Simulation summary

Ga1 Ir1 Mn1 V1 [I-4m2], 193Ir nuclear gamma resonance (NGR) spectrum / r2SCAN / quadrupole splitting (Ir) -0.03 mm/s / field gradient Vzz (Ir) -0.164 ×10²¹ V/m² / field gradient's asymmetry (Ir) 0.00
Au2 Bi1 Ca2 [Cmmm] / r²SCAN+rVV10 / quadrupole coupling size (Au) 373 MHz / highest NQR line (Au) 189 MHz
B2 Os3 Pu1 [P6/mmm], 189Os nuclear gamma resonance (NGR) spectrum / r2SCAN / quadrupole coupling (Os) 13.23 mm/s / field gradient Vzz (Os) 18.6 ×10²¹ V/m²
tetragonal ZnGeP2 (101)/tetragonal CuAlSe2 (101) junction, lattice match 2 / r²SCAN+rVV10 (remark: this method missed its lab check) / valence offset (film less substrate) 0.01 eV / conduction offset (film less substrate) -0.11 eV
Fe2 Ir1 Pt1 [I4/mmm] / r2SCAN / field gradient Vzz (Pt) 9.33 ×10²¹ V/m² / field gradient's asymmetry (Pt) 0.00
tetragonal YC2, at a temperature of 300 K / r2SCAN / median free path (heat carriers) 100 nm / median speed (heat carriers) 3.9 km/s / median lifetime (heat carriers) 21 ps
NbV2As3 [Pmc21] / r2SCAN / Neel temperature 454 K / slowest magnon speed 42 km/s
Al1 B2 Li1 O5 [C2/c], at a temperature of 300 K / r2SCAN / frequency below which heat is carried in 100 nm grains (90%) 249 cm-1
Ca1 F6 Ga1 [Fm-3m] / r2SCAN / universal anisotropy index 15
Cd5TeSe4 [P3m1] / HSE06 with spin–orbit coupling / undoped Seebeck coefficient (c, 300 K) -1092 μV/K / undoped Seebeck coefficient (c, 600 K) -598 μV/K / undoped Seebeck coefficient (c, 900 K) -430 μV/K
Ba3 F10 Hf1 [Cmcm], point defect Ba_Hf, under the most favorable growth conditions for the defect / r²SCAN with HSE06 band edges / formation energy with Fermi level at valence band top (charge -2) 7.81 eV
GaN–a-Ti0.9Ba0.1O1.9 interface / r²SCAN with hybrid band edges (remark: a learned potential made the glass; this method missed its lab check) / hole barrier 0.928 eV
Yb3Ge5/Ge (100) interface / r2SCAN / interface energy 0.61 J/m²
Cl18 Lu1 Nb6 [R-3] / r²SCAN+rVV10 / energy of formation -1.79 eV per atom
Ag1 Al2 Au1 O4 [P-6m2] / r²SCAN with spin–orbit coupling (remark: The undoped crystal's own electrons and holes change the coefficient by 10 μV/K or more up to 10¹⁸ per cm³ at 600 K and up to 10¹⁹ at 900 K, and the second set's often at heavier doping and lower temperature too. Those values hang on the gap, and on giving electrons and holes the same relaxation time. r2SCAN usually makes a gap too narrow. HSE06 gives these bands a gap of 1.36 eV) / undoped carriers of each sign (300 K) 1.8e+14 per cm³
cubic SiGe (110)/tetragonal ZnSnP2 (110) junction / r²SCAN+rVV10 with HSE06 band edges (remark: not checked against measurements) / conduction offset (film less substrate) -0.18 eV